DFT results

compound & case & theory & remark & ΔE$_B$(Zn 1s, initial state) with respect to the pristine-film Zn average [eV] & defect-induced initial-state shift in the Zn 1s binding energy of the same atom [eV] \\
\hline
a-In-Zn-O (cation ratio In:Zn = 1:3) & Zn atom (bonded to 4 O; 3.61 Å from the defect) at an O vacancy holding one H (charge -1; as H on metal; the missing O was bonded to 1 In and 3 Zn; nearest metals Zn at 1.9 Å, Zn at 2.0 Å, Zn at 2.1 Å, In at 2.1 Å and Zn at 3.0 Å) & r²SCAN & not checked against measurements; a learned potential made the glass; it may ionize in a larger cell; metals trap two of the electrons, and in HSE06 such forms are almost never as stable as charge +1; without the cell's charged background, about 0.2 eV higher per unit of positive charge; with the core hole its sign may differ & -0.04 & 0.06 \\
non-crystalline InGaZnO$_4$ formed by cooling at 3 kelvin per picosecond & Zn atom (bonded to 4 O; 3.65 Å from the defect) at an O vacancy holding one H (charge -1; as H on metal; the missing O was bonded to 2 Ga and 1 Zn; nearest metals Zn at 1.4 Å, Ga at 1.4 Å, Ga at 2.0 Å, Zn at 3.4 Å and Zn at 3.7 Å) & r²SCAN & not checked against measurements; a learned potential made the glass; it may ionize in a larger cell; metals trap two of the electrons, and in HSE06 such forms are almost never as stable as charge +1; without the cell's charged background, about 0.2 eV higher per unit of positive charge; with the core hole its sign may differ & 0.16 & 0.17 \\